Simulation summary

According to r2SCAN, Mg6PdAl2 in P-62m, hexagonal has a share of sunlight that a flat surface absorbs of 20 %, a plasmonic quality −ε1/ε2 at 532 nm of 1.42, a reflectance at 532 nm of 80 % and a transmittance of daylight through a film 10 nm thick of 16 %.

At the r2SCAN level, Mg2Ga in P-62m, hexagonal shows a share of sunlight that a flat surface absorbs of 27 %, a plasmonic quality −ε1/ε2 at 300 nm of 2.60, a reflectance at 300 nm of 81 %, a transmittance of daylight through a film 10 nm thick of 9 %, a contrast of the reflectance between polarisations at 300 nm of 1 points and a ratio of the second-greatest to the greatest of the three principal plasma energies of 0.50.